crystal, space group, system, method, result
Mn6InGaC2, P4/mmm, +3% biaxial strain in the (001) plane, PBE, lattice constant a 3.977 Å; lattice constant c 7.627 Å; density 7.409 g/cm³; mean distance to the nearest neighbour 2.107 Å; shortest distance from Mn to its first shell of neighbours 1.905 Å; longest distance from Mn to its first shell of neighbours 1.994 Å
InAl2P3, Imm2, -, PBEsol, lattice constant a 3.958 Å; lattice constant b 11.87 Å; lattice constant c 5.602 Å; density 3.302 g/cm³; mean distance to the nearest neighbour 2.390 Å